Calculated properties

We ran ωB97X-D3(BJ) on the reactant complex of the gas-phase oxidative addition Rh(EtCp)(CO) + SiH2Cl2 → Rh(SiH2Cl)(EtCp)Cl(CO) (spin multiplicity 1) and found that its Si-Cl internuclear distance for the bond broken in going from reactants to products is 2.08 Å, its Si-Cl Mayer bond order (bond broken by the reaction) is 1.00, its Rh–Si separation for the bond created by the reaction is 3.12 Å, its Mayer bond order (MBO) of the Rh–Si bond created during the reaction is 0.11, its Rh–Cl separation for the bond created by the reaction is 2.43 Å and its Mayer bond order (MBO) of the Rh–Cl bond created during the reaction is 0.39. When the transition state for the gas-phase ligand-exchange reaction ReCl5 + SiH2Cl2 → ReHCl4 + SiHCl3 (reaction path with spin multiplicity 3) is calculated with ωB97X-D3(BJ), the incipient Si–Cl bond distance is 2.27 Å and the MBO(Si···Cl) for the bond being formed is 0.75.